DFT results

Formula; Space group; System; Functional; Remark; Result
reaction H2* → 2 H* on Ru/Si-terminated CsCl-type RuSi(110); -; -; RPBE//rev-vdW-DF2; -; "activation barrier from the adsorbed reactant 0.10 eV; energy of the transition state relative to the gas-phase reactant -0.03 eV"
Cl substituting for Ru at the Σ5 (210)[001] symmetric tilt grain boundary in RuAl with the CsCl structure; -; substituting for Ru 0.4 Å from the boundary plane, one solute atom per 1.19 nm²; r2SCAN; "not checked against measurements; the solute relaxes over 1 Å off that site"; segregation energy from a substitutional site in bulk RuAl (negative if bound) -0.53 eV
electron-attachment-induced dissociation of gaseous NbI into I⁻ and a neutral niobium atom; -; -; PBE0-D3(BJ)//ωB97X-D3(BJ); not checked against measurements; thermochemical threshold energy at 0 K 0.20 eV
a-InGaZnO (In:Ga:Zn = 1:4:1) with one O atom replaced by N; -; at an O site originally bonded to Ga at 1.80 Å, Ga at 1.81 Å, Ga at 2.03 Å; HSE06; "a learned potential made the glass; not checked against measurements, and a related check on crystals missed; a single hole may be bound too weakly; one site in one model; includes a lasting rearrangement of the glass"; "transition level below conduction band (+1/0) 0.65 eV; transition level above valence band (+1/0) 2.16 eV"
an N vacancy near the interface of amorphous Al2O3 on amorphous Si3N4; -; 0.2 Å into the amorphous Si3N4 from interface 2, at a site bonded to 2 Al + 2 Si; HSE06; "one site in one model; the defect moves or rebonds away from this site; this method missed its lab check"; isotropic Al-27 hyperfine coupling of the atom with the most spin (charge state +2) 316.6 MHz
clean Si(001)-(2×1) surface; -; "reaction Si2Cl6(g) → Si2Cl5* + Cl* (dissociative adsorption; the two halves go to the two atoms of one dimer) at whichever two nearby dimer atoms give the lowest path (bare Si and bare Si), 2.36 nm² cell"; RPBE//r2SCAN+rVV10; "r2SCAN+rVV10 missed its lab check on barriers; a lower path may exist"; "activation barrier (from the adsorbed state) 0.02 eV; transition-state energy (relative to the separated reactants) 0.54 eV; reverse barrier 1.94 eV; overall barrier (largest rise from any state to a later one) 0.54 eV"
C; Fd-3m; Ti on C's site, neutral, 1e20 defects/cm³, 300 K, relaxation-time approximation; PBEsol (partly with r2SCAN force constants) + T-matrix and Boltzmann transport; "the same calculation in r2SCAN missed its lab check; from a small supercell, whose images affect the defect strongly"; "phonon frequency (below which 50% of the heat is carried) 4.9 THz; phonon mean free path (below which 50% of the heat is carried) 1900 nm"
low-density amorphous InGaZnO4 (4.75 g/cm³); -; "O atom (bonded to 2 In, 1 Ga and 1 Zn; 2.70 Å from the defect) at an O vacancy holding one H (charge -1; as H on metal; the missing O was bonded to 1 In and 2 Ga; nearest metals Ga at 1.6 Å, Ga at 1.8 Å, In at 2.3 Å, Zn at 3.2 Å and Zn at 3.2 Å)"; r2SCAN; "not checked against measurements; a learned potential made the glass; metals trap two of the electrons, and in HSE06 such forms are almost never as stable as charge +1; without the cell's charged background, about 0.2 eV higher per unit of positive charge; with the core hole its sign may differ"; "initial-state O 1s binding-energy shift (relative to its element's mean in the defect-free film) -0.17 eV; initial-state O 1s binding-energy shift (relative to the same atom without the defect) -0.31 eV"
a-TiO2 with an OH site density of 4.1 sites/nm²; -; "reaction O-H* + MoO2Cl2 → O-MoO2Cl* + HCl at a full inhibitor layer of 3-hexyne (bound by hexyne + H* → C6H11*; 2.7 per nm²), 1.46 nm² cell, gas at 10 Pa"; transition-state theory on rev-vdW-DF2//r2SCAN+rVV10; "not checked against measurements; an unconfirmed saddle; one patch of a glass that a learned potential made; the separated products may be too high; with estimated vibrations"; "log10 of the net rate per site in s⁻¹, ignoring competing reactions (250 °C) 1.6; log10 of the net rate per site in s⁻¹, ignoring competing reactions (400 °C) 1.5; log10 of the net rate per site in s⁻¹, ignoring competing reactions (550 °C) 1.4"
F⁻ production by DEA to gas-phase CrO2F2 with CrO2F as the neutral fragment; -; -; B2GP-PLYP-D3(BJ)//ωB97X-D3(BJ); "not checked against measurements; the double hybrid and the other functionals disagree; spin-contaminated"; thermochemical threshold energy at 0 K 4.00 eV
SiC; P6_3mc; antimony occupying the silicon site at a single Shockley fault with (3,1) stacking on the (0001) plane, 4H polytype, Zhdanov numbers counted towards the Si face, charge +1; PBEsol on rescaled r2SCAN geometries (VASP); "not checked against measurements; uncertain by about 0.005 eV from the potential step across the fault"; "segregation energy (on the site nearest the fault plane, negative if bound, from the bulk's hexagonal site, from the side of the polar fault on which the guest's energy is lower) 0.054 eV; segregation energy (on the lowest site near the fault, negative if bound, from the bulk's hexagonal site, from the side of the polar fault on which the guest's energy is lower) 0.025 eV"
clean AlN(0001) (2×2) Al-adatom surface; -; neutral In atom on Al's site, 1.00 nm² cell; HSE06-D3(BJ)//r2SCAN+rVV10; its k-points omit Γ, so the gap may be too wide; "theoretical gap of the thin slab with its surface states (with In in the top atomic layer (a threefold site)) 1.17 eV; highest occupied level of the slab (with In in the top atomic layer (a threefold site), relative to vacuum) -4.62 eV; lowest unoccupied level of the slab (with In in the top atomic layer (a threefold site), relative to vacuum) -3.44 eV; theoretical gap of the thin slab with its surface states (with In in the third atomic layer) 1.73 eV; highest occupied level of the slab (with In in the third atomic layer, relative to vacuum) -4.58 eV; lowest unoccupied level of the slab (with In in the third atomic layer, relative to vacuum) -2.84 eV"
zinc-blende GaAs; F-43m; Sb on As's site, neutral, 1e20 defects/cm³; PBEsol (partly with r2SCAN force constants) + T-matrix and Boltzmann transport; the same calculation in r2SCAN missed its lab check; "mean phonon-defect scattering rate from the mass change alone (0.5 THz) 0.0063 ns⁻¹; mean phonon-defect scattering rate from the mass change alone (1 THz) 0.14 ns⁻¹; mean phonon-defect scattering rate from the mass change alone (1.5 THz) 1.7 ns⁻¹; mean phonon-defect scattering rate from the mass change alone (2 THz) 9.7 ns⁻¹; mean phonon-defect scattering rate from the mass change alone (3 THz) 5.5 ns⁻¹; mean phonon-defect scattering rate from the mass change alone (4 THz) 3.8 ns⁻¹"
the coincidence interface of Al3Sc(111) with N-terminated TiN(111); -; matched at 1:4 surface cells, rotated by 0°, TiN strained by -3.4% and -3.4%; RPBE; "the same calculation in r2SCAN missed its lab check; an idealized interface; the partner is strained, as a thick film wouldn't be; the parted face is only metastable"; work of adhesion 3.75 J/m²
α-cristobalite SiO2(101) terminated by 4.9 non-geminal single silanol groups per nm²; -; "reaction O-Zr(C5H5)(NMe2)2* + H → O-Zr(C5H5)(NMe2)* + HNMe2 (ligand's removal by a hydrogen atom; following O-H* + ZrCp(NMe2)3 → O-Zr(C5H5)(NMe2)2* + HNMe2; the grafted Zr is bonded to one O of the surface), 1.63 nm² cell"; transition-state theory on r2SCAN+rVV10; "not checked against measurements; the surface has already gained unpaired spins"; "log10 of the rate constant of crossing the barrier in s⁻¹ (from the adsorbed state, 100 °C) 11.0; log10 of the rate constant of crossing the barrier in s⁻¹ (from the adsorbed state, 200 °C) 11.5; log10 of the rate constant of crossing the barrier in s⁻¹ (from the adsorbed state, 300 °C) 11.8; log10 of the rate constant of crossing the barrier in s⁻¹ (from the adsorbed state, 400 °C) 12.0"
rutile MgF2; P4_2/mnm; substitutional C on the F site (CF); HSE06; "a charge may not be stable; the host's gap may be too narrow"; "transition level above valence band (-2/-3) 9.29 eV; transition level below conduction band (-2/-3) 0.18 eV"